r²SCAN predicts that Li8VO6 (R-3, No. 148) (under 2.5 GPa) has a volume of 7.9 Å³ per atom.
LDA (VWN) predicts that ZrHfO4 (R-3m, No. 166) has a theoretical smallest direct gap of 3.581 eV.
SevenNet-l3i5 (machine-learned potential) predicts that BaPbTi2O6 (Amm2) (remark: doubtful: it relaxed to a cell whose proportions differ from the given one's by over 8%) has an energy of formation of -2.70 eV per atom.
GFN1-xTB (tight binding) gives 4H-SiC (P63mc) (at 15 GPa) a theoretical smallest direct gap of 3.138 eV. As measured, SiC (3C, F-43m) at ambient pressure has a smallest direct gap of 6.0 eV (298 K).